Within DD-PBE0 on HSE06 geometries, Sn on Al's site in wurtzite AlN (space group P63mc) (charge 0, spin 1/2, about Cs symmetry, nucleus: N with 3 Al at 1.85 to 1.88 Å and 1 Sn at 2.16 Å, 2.16 Å from the atom with the most spin, mean of 3 alike) (remark: this charge is never the stable one) is found to have a ¹⁴N Fermi contact hyperfine constant of 70.1 MHz, a ¹⁴N anisotropic hyperfine constant b (A∥ = a + 2b) of 7.41 MHz, a C_Q(¹⁴N) of 1.07 MHz and a N↑ − N↓ in the atom's Voronoi cell of 0.156 electrons.